Calculations on cubic Sc$_{6}$Ga$_{2}$N (Fm$\bar{3}$m, No. 225) (+1% biaxial (001) strain at constant perpendicular cell length) with DFT (PBEsol) yield a density of electronic states g(E) within roughly 0.2 eV on either side of the Fermi level of 0.840 states/eV per atom, an elastic strain energy of 2.367 meV atom⁻¹ and an average in-plane stress (tensile positive) of 1.927 GPa.
With MS-PBEl, we obtain for monoclinic Cr$_{2}$Ta$_{2}$C$_{3}$ (C2/m, No. 12) (+2% biaxial strain parallel to (010)) a density of electronic states g(E) within roughly 0.2 eV on either side of the Fermi level of 0.469 states/eV per atom.
With OFR2, we obtain for Nb5Ru (P4/mmm) a density of electronic states g(E) within roughly 0.2 eV on either side of the Fermi level of 0.791 states/eV per atom.
With optB88-vdW, we obtain for tetragonal Ti$_{3}$Ru$_{2}$Ir (P4/mmm, No. 123) a density of electronic states g(E) within roughly 0.2 eV on either side of the Fermi level of 0.666 states/eV per atom.
Calculations on PdAg5 (Cmmm) (+2.4% biaxial strain in the (100) plane, other dimensions held) with r2SCAN+D3(BJ)-ATM yield a density of electronic states g(E) within roughly 0.2 eV on either side of the Fermi level of 0.248 states/eV per atom, an elastic strain energy of 14.11 meV atom⁻¹ and an average in-plane stress (tensile positive) of 5.316 GPa.
Calculations on TiMo3 (Immm) with r2SCAN+rVV10 yield a density of electronic states g(E) within roughly 0.2 eV on either side of the Fermi level of 0.618 states/eV per atom and a ⟨v$_{F}$⟩ of 5.198 10⁵ m/s.
Calculations on tetragonal Mo$_{2}$Si (I4/mcm, No. 140) (under +5.4% shear between [100] and [001]) with DFT (PBEsol) yield a density of electronic states g(E) within roughly 0.2 eV on either side of the Fermi level of 0.799 states/eV per atom, an elastic strain energy of 19.09 meV atom⁻¹ and a shear stress of 7.929 GPa.
With hybrid DFT (HSE06), we obtain for Mg3CuAl3Ge2 (P-62m) a density of electronic states g(E) within roughly 0.2 eV on either side of the Fermi level of 0.266 states/eV per atom.
Calculations on RuNi3 (I4/mmm) with r2SCAN+rVV10 yield a density of electronic states g(E) within roughly 0.2 eV on either side of the Fermi level of 1.405 states/eV per atom and a ⟨v$_{F}$⟩ of 2.299 10⁵ m/s.
Calculations on hexagonal ZrNi$_{2}$In (P6$_{3}$/mmc, No. 194) with DFT (r2SCAN) yield a density of electronic states g(E) within roughly 0.2 eV on either side of the Fermi level of 0.613 states/eV per atom.
Calculations on trigonal MgYGaGe$_{2}$ (P3m1, No. 156) with DFT (PBEsol) yield a density of electronic states g(E) within roughly 0.2 eV on either side of the Fermi level of 0.171 states/eV per atom, a Voigt–Reuss–Hill shear modulus of 41.82 GPa, a VRH-averaged elastic modulus E of 104.1 GPa, an elastic stiffness coefficient c$_{11}$ of 125.0 GPa, an elastic stiffness coefficient c$_{12}$ of 40.85 GPa and an elastic stiffness coefficient c$_{13}$ of 42.32 GPa.
Calculations on monoclinic Pd$_{2}$B (C2/m, No. 12) (lattice parameters set to Ni$_{2}$B values) with r2SCAN-L yield a density of electronic states g(E) within roughly 0.2 eV on either side of the Fermi level of 0.231 states/eV per atom.
Calculations on Ta4Ge3Sn (Pm) with r2SCAN-L yield a density of electronic states g(E) within roughly 0.2 eV on either side of the Fermi level of 0.553 states/eV per atom.
With hybrid DFT (HSE06), we obtain for tetragonal InRh$_{2}$Si (P4/mmm, No. 123) a density of electronic states g(E) within roughly 0.2 eV on either side of the Fermi level of 0.208 states/eV per atom and a ⟨v$_{F}$⟩ of 7.833 10⁵ m/s.
With HISS, we obtain for Zr3Se2 (I4/mmm) a density of electronic states g(E) within roughly 0.2 eV on either side of the Fermi level of 0.263 states/eV per atom.
With DFT (PBEsol), we obtain for Au5Ni (P4/mmm) a density of electronic states g(E) within roughly 0.2 eV on either side of the Fermi level of 0.457 states/eV per atom, a Voigt–Reuss–Hill shear modulus of 30.70 GPa, a VRH-averaged elastic modulus E of 87.16 GPa, an elastic stiffness coefficient c$_{11}$ of 213.3 GPa, an elastic stiffness coefficient c$_{12}$ of 156.0 GPa and an elastic stiffness coefficient c$_{13}$ of 172.7 GPa.
With r2SCAN+D3(BJ), we obtain for trigonal ZrPtSe$_{2}$Te$_{2}$ (P3m1, No. 156) (-0.75% uniaxial strain parallel to [11$\bar{2}$0]) a density of electronic states g(E) within roughly 0.2 eV on either side of the Fermi level of 0.172 states/eV per atom, an elastic strain energy of 0.483 meV atom⁻¹ and a uniaxial stress σ (positive in tension) of -0.754 GPa.
With BEEF-vdW, we obtain for LaYPdGa (Amm2) a density of electronic states g(E) within roughly 0.2 eV on either side of the Fermi level of 0.938 states/eV per atom and a ⟨v$_{F}$⟩ of 2.628 10⁵ m/s.
Calculations on Co2AlGa2 (P-3m1) with OFR2 yield a density of electronic states g(E) within roughly 0.2 eV on either side of the Fermi level of 0.793 states/eV per atom.
Calculations on TaGeSi (P4/mmm) with HISS+SOC yield a density of electronic states g(E) within roughly 0.2 eV on either side of the Fermi level of 0.202 states/eV per atom.
With DFT (PBEsol), we obtain for W2Mo2Al3Pt (Cmm2) a density of electronic states g(E) within roughly 0.2 eV on either side of the Fermi level of 0.640 states/eV per atom.
With DFT (r2SCAN), we obtain for tetragonal Ta$_{5}$Rh (P4/mmm, No. 123) a density of electronic states g(E) within roughly 0.2 eV on either side of the Fermi level of 0.773 states/eV per atom, an orientationally averaged unscreened plasma frequency of 5.702 eV, a bare in-plane plasma frequency ω$_{p}$,ab of 6.322 eV, an unscreened plasma frequency along c of 4.195 eV, a direction-averaged ρλ of 8.954 10⁻¹⁶ Ω m² and a ρλ figure of merit for basal-plane transport of 7.139 10⁻¹⁶ Ω m².
With WC, we obtain for Fe2Co (Cmmm) a density of electronic states g(E) within roughly 0.2 eV on either side of the Fermi level of 0.400 states/eV per atom, a spin polarization near E$_{F}$ of -15.14 % and a largest atomic spin magnetic moment of 2.672 Bohr magnetons.
Calculations on orthorhombic HfTi$_{2}$CuAu$_{2}$Al$_{3}$ (Amm2, No. 38) with DFT (PBEsol) yield a density of electronic states g(E) within roughly 0.2 eV on either side of the Fermi level of 0.662 states/eV per atom, a Voigt–Reuss–Hill shear modulus of 63.79 GPa, a VRH-averaged elastic modulus E of 166.6 GPa, a Poisson's ratio (Hill) of 0.306, a polycrystalline longitudinal sound velocity of 4.989 km/s and an isotropic aggregate V$_{S}$ of 2.639 km/s.
Calculations on tetragonal YCuMnGe$_{2}$ (I$\bar{4}$m2, No. 119) (-0.75% uniaxial strain parallel to [110]) with hybrid DFT (HSE06) yield a density of electronic states g(E) within roughly 0.2 eV on either side of the Fermi level of 0.305 states/eV per atom, a spin polarization near E$_{F}$ of -45.52 %, a largest atomic spin magnetic moment of 4.068 Bohr magnetons, an elastic strain energy of 0.436 meV atom⁻¹ and a uniaxial stress σ (positive in tension) of -1.002 GPa.
Calculations on monoclinic ZrVC (C2/m, No. 12) (lattice parameters set to ZrTiC values) with DFT (r2SCAN) yield a density of electronic states g(E) within roughly 0.2 eV on either side of the Fermi level of 0.819 states/eV per atom, an orientationally averaged unscreened plasma frequency of 2.649 eV and a direction-averaged ρλ of 17.48 10⁻¹⁶ Ω m².
With optB88-vdW, we obtain for orthorhombic ReB (Pnma, No. 62) a density of electronic states g(E) within roughly 0.2 eV on either side of the Fermi level of 0.503 states/eV per atom.
Calculations on trigonal InAl$_{2}$PBi$_{2}$ (P3m1, No. 156) with DFT (LDA) yield a density of electronic states g(E) within roughly 0.2 eV on either side of the Fermi level of 0.157 states/eV per atom.
With r2SCAN+SOC, we obtain for orthorhombic Mo$_{2}$Pd$_{5}$Ir (Amm2, No. 38) (under +2.25% shear between [100] and [001]) a density of electronic states g(E) within roughly 0.2 eV on either side of the Fermi level of 0.725 states/eV per atom, an elastic strain energy of 1.754 meV atom⁻¹ and a shear stress of 1.697 GPa.
With DFT (LDA), we obtain for niggliite (PtSn) (+1.5% biaxial (0001) strain at constant perpendicular cell length) a density of electronic states g(E) within roughly 0.2 eV on either side of the Fermi level of 0.394 states/eV per atom and a ⟨v$_{F}$⟩ of 9.290 10⁵ m/s.
Calculations on orthorhombic Nb$_{5}$Ni (Cmmm, No. 65) with optB86b-vdW yield a density of electronic states g(E) within roughly 0.2 eV on either side of the Fermi level of 1.013 states/eV per atom.
With DFT (r2SCAN), we obtain for cubic Ti$_{6}$PdSb (Pm$\bar{3}$, No. 200) a density of electronic states g(E) within roughly 0.2 eV on either side of the Fermi level of 0.919 states/eV per atom.